DFT results

Crystal  Case  Method  Remark  E$_{B}$(Mo 3d5/2) (E$_{F}$ = 0, calibrated to one experimental line) [eV]  Mo 3d5/2 BE shift from the substrate signal [eV]  Mo 3d5/2 initial-state shift vs. the substrate line [eV]  Final-state component of the Mo 3d5/2 CLS (referenced to the substrate line) [eV]
bare Mo(110) slab  surface Mo atom (bonded to 10 Mo, and to Si of the adsorbate; level with the adsorbate-free surface's top heavy atom) beside reacted SiF4 (split into F3Si (on Mo) and F (on Mo)), surface concentration Γ = 0.89 nm⁻²  r2SCAN ΔSCF on r2SCAN+rVV10 geometries  its lab check passed, but had no case like this; other products may be lower  227.48  -0.41  -0.36  -0.05